Computed values

According to r²SCAN+rVV10, AlMe3 adsorbed on bare In0.5Ga0.5As(110) (coverage 0.69 per nm², intact) (remark: this method missed its lab check; the alloy is an ordered stand-in; counts from the monomer, though the vapour can be largely dimers) has an adsorption energy E_ads (negative = exothermic) of -1.28 eV.
According to HSE06 at r²SCAN's lattice, the nitrogen–nitrogen complex (N_i–N_i) in monoclinic HfO2 [P21/c, No. 14] (q = +2, 3-coordinate O site, point group C1) has a bond length r(N–N) in the defect center of 1.211 Å.